Crystal; Symmetry; Functional; Remark; Result
L12 VRh3; -; hybrid DFT (HSE06); -; formation enthalpy -0.50 eV atom⁻¹
rhombohedral ordered Mg0.4Cd0.6Se0.6Te0.4; R3m, rhombohedral; DFT-LDA; doubtful: the gap is so narrow that the bands may be inverted; orientationally averaged effective hole mass (harmonic average) 0.207 m_0
monoclinic Cu2SO4; P2/c, monoclinic; DFT (r2SCAN); -; orientationally averaged effective hole mass (harmonic average) 1.778 m_0
orthorhombic Co7Pd; Imm2, orthorhombic; EAM (force field); -; "modulus of rigidity (Hill average) 59.32 GPa; VRH-averaged elastic modulus E 160.8 GPa; VRH Poisson's ratio 0.355; longitudinal acoustic velocity (polycrystalline average) 5.351 km s⁻¹; polycrystalline transverse sound velocity 2.536 km s⁻¹; Debye temperature (elastic) 374.4 K"